Simulation summary

- stannite-type HgCu<sub>2</sub>GeS<sub>4</sub>: strained cells' levels (r2SCAN, without spin-orbit coupling) electron deformation potential 5.6 eV
- Mo<sub>3</sub>W<sub>2</sub>Si<sub>3</sub> (301) (Ibam, No. 72): DFT-r2SCAN specific surface energy 2.68 J/m2
- AlLa<sub>2</sub>Te (Cmcm, No. 63): r2SCAN+rVV10 shear elastic modulus 30 GPa, elastic modulus (E) 76 GPa
- VBa<sub>2</sub>O<sub>4</sub> (P2<sub>1</sub>/c, No. 14), gap: own, wavelength: 2000, pitch: 900, height: 1000: Meep, on r2SCAN+U flat-lens zone efficiency η under 2000 nm illumination 30 %
- TiCu<sub>4</sub>Te<sub>4</sub> (001) (I-42m, No. 121): DFT-r2SCAN specific surface energy 0.47 J/m2
- Sn<sub>2</sub>Pd<sub>2</sub>Sr (P2<sub>1</sub>/m, No. 11): DFT-r2SCAN theoretical density 7.67 g/cm³, E<sub>hull</sub> (compound itself excluded from the hull) -47 meV per atom, cohesive energy 4.05 eV atom⁻¹, total density of states (TDOS) at E<sub>F</sub> 0.48 per eV per atom
- Al<sub>6</sub>Fe (201) (Cmcm, No. 63), non-spin-polarized: DFT-r2SCAN work function 4.17 eV
- SrTiB<sub>2</sub>O<sub>6</sub> (R-3, No. 148): r2SCAN+rVV10 theoretical density 3.77 g/cm³, E<sub>hull</sub> (compound itself excluded from the hull) 25 meV per atom, cohesive energy 6.75 eV atom⁻¹
- CuLaOS (102) (P4/nmm, No. 129): r2SCAN+rVV10 VBM depth below vacuum 3.69 eV
- GaS (R3m): r2SCAN+D4 B<sub>0</sub> 35 GPa; vs measured: GaS (P63/mmc): bulk modulus 37 GPa
- FeSbSe (P21/c): rev-vdW-DF2 theoretical density 7.86 g/cm³, E<sub>hull</sub> (compound itself excluded from the hull) -79 meV per atom; vs measured: density 7.65 g/cm³ (arsenopyrite type, 298 K, X-ray density)
- GaHo<sub>4</sub>S<sub>3</sub> (Pm-3m, No. 221), gap: HSE06, wavelength: 365, period: 100, width: 30, height: 150: Meep, on PBEsol wire grid polarizer contrast ratio at 365 nm 15.2 dB, wire-grid polarizer transmittance at 365 nm 65 %
- Ru<sub>7</sub>B<sub>3</sub> (P6<sub>3</sub>mc, No. 186): phonons alone in PBEsol, at 300 K electronic mean free path ℓ at T = 300 K 1.3 nm
- SnAg<sub>2</sub>Te<sub>2</sub>S (Cmc2<sub>1</sub>, No. 36): G₀W₀@r2SCAN (with r2SCAN's spin-orbit coupling added) theoretical spin-orbit-corrected G0W0 minimum direct gap 0.45 eV, theoretical G0W0+SOC direct–fundamental gap difference 0.00 eV
- Ti2VO4 (C2/c): r2SCANh largest local moment 2.10 μ_B, volume magnetization μ<sub>0M</sub> 0.00 T
- Ti<sub>3</sub>SiN<sub>2</sub> (P6<sub>3</sub>/mmc, No. 194): r2SCAN, with independent particles 365 nm k value of the film 2.19, index of refraction of the film at 365 nm 1.91
- Mg3TeSe2 (Cc): DFT-r2SCAN a-axis lattice thermal conductivity at 300 K (r2SCAN, phonon BTE) 10.97 W/m-K, κ<sub>L</sub> along b at 300 K (r2SCAN, phonon BTE) 9.49 W/m-K, κ<sub>ph</sub> ∥ c (300 K, BTE, r2SCAN) 11.24 W/m-K, Λ<sub>50</sub> at 300 K (phonon BTE, r2SCAN) 125.7 nm, κ<sub>L</sub> (avg., isotopically pure, 300 K, r2SCAN-BTE) 11.07 W/m-K, four-phonon (4ph) share of scattering among the phonons responsible for heat transport at 300 K from the Peierls–Boltzmann equation in r2SCAN 12.9 %
- Pd5GeSb (P4/mmm), gap: HSE06: Meep, on r2SCAN mask-induced best-focus difference between two pitches 6.7 nm, image contrast of the mask's dense lines 96.6 %
- CaCuSF (P4/nmm): r2SCAN+rVV10 volume 14.8 Å^3/atom
- CaO<sub>3</sub> (Aea2, No. 41): DFT-HSE06 theoretical band gap 4.79 eV
- Mo<sub>2</sub>O<sub>3</sub> (R-3c, No. 167): Boltzmann equation in r2SCAN (remark: without scattering by electrons) κ<sub>L</sub> anisotropy (max/min) at 300 K from the r²SCAN phonon BTE 1.41, lowest directional κ<sub>L</sub> at 300 K (r2SCAN, phonon BTE) 34.46 W/m-K, lattice thermal conductivity (κ<sub>xx</sub> + κ<sub>yy</sub> + κ<sub>zz</sub>)/3 at 300 K (r2SCAN, BTE) 39.13 W/m-K
- Zr<sub>4</sub>N (041) (Cmce, No. 64): r2SCAN+rVV10 work function 3.91 eV
- Y<sub>2</sub>AsS (R-3m, No. 166): DFT-PBEsol resistivity ρ at 300 K 17.1 μΩ-cm
- Rb<sub>2</sub>SeO<sub>4</sub> (Pnma, No. 62): DFT-r2SCAN theoretical density 3.93 g/cm³, E<sub>hull</sub> (compound itself excluded from the hull) -161 meV per atom, cohesive energy 3.75 eV atom⁻¹; vs measured: density 3.9 g/cm³ (orthorhombic, 273 K)
- K2PdO2 (Immm), start: r²SCAN: G₀W₀@r2SCAN smallest vertical quasi-particle gap at the G₀W₀ level with an r²SCAN reference 3.91 eV, minimum direct gap minus fundamental gap from G0W0 on top of r2SCAN 0.22 eV
- rock-salt YSb (Fm-3m): DFT-r2SCAN theoretical density 5.85 g/cm³, E<sub>hull</sub> (compound itself excluded from the hull) -309 meV per atom, total density of states (TDOS) at E<sub>F</sub> 0.11 per eV per atom; vs measured: density 5.97 g/cm³ (cubic)
- BiNiO<sub>5</sub>As (P-1, No. 2): DFT-HSE06 highest Γ-point phonon frequency without LO–TO splitting (HSE06) 869 cm^-1, IR intensity of the strongest mode (HSE06) 896 km/mol per formula unit, total IR intensity per unit volume (HSE06) 52.40 km/mol per Å³, relative contribution of the most intense peak to the total infrared intensity at the HSE06 level 16 %, frequency ω of the mode with the highest IR intensity at the HSE06 level 807 cm^-1
- ternary skutterudite Rh<sub>2</sub>Ge<sub>3</sub>Se<sub>3</sub> (R-3, No. 148), temperature: 600, carriers: holes, doping: 19: DFT-r2SCAN p-type power factor anisotropy at 600 K (AMSET, best-axis peak over worst-axis value at the same doping) 1.0, p-type zT_max at 600 K for an assumed κ<sub>lat</sub> 0.45, valence-band deformation potential 2.9 eV, ε<sub>∞</sub> used in AMSET 16.0, total (electronic + ionic) dielectric constant passed to AMSET 22.0, effective energy of the polar optical phonons 26 meV
- PbPdF6 (R-3): DFT-r2SCAN total magnetic moment per atom 0.00 Bohr magnetons per atom
- ZnO (P63mc), temperature: 300: Boltzmann equation in PET-MAD, on a structure that the potential relaxed and DFT didn't off-diagonal share of the lattice thermal conductivity at 300 K in an MLIP-based BTE calculation 0.24 %, 4-phonon scattering normalised by total scattering for heat-transporting modes at 300 K (phonon Boltzmann equation, MLFF) 14.9 %, Λ at κ<sub>cum</sub>/κ<sub>L</sub> = 0.5 (MLP-based phonon BTE, 300 K) 132.0 nm, κ<sub>L</sub> along a at 300 K (MLIP, BTE) 49.64 W/m-K, lattice thermal conductivity along the b axis at 300 K from the Boltzmann transport equation with a machine-learning potential 49.64 W/m-K, c-axis κ<sub>lat</sub> at 300 K from Boltzmann transport with a machine-learned force field 63.14 W/m-K; vs measured: ZnO (wurtzite, P63mc): thermal conductivity 60 W/(m K) (in the basal plane), thermal conductivity 69 W/(m K) (along c)
- ordered CdTe<sub>0.5</sub>Se<sub>0.25</sub>S<sub>0.25</sub> (102) (I-42m, No. 121): r2SCAN+rVV10 VBM depth below vacuum 5.75 eV
- NaCd3 (Fm-3m), (103) surface: r2SCAN+rVV10 work function 3.22 eV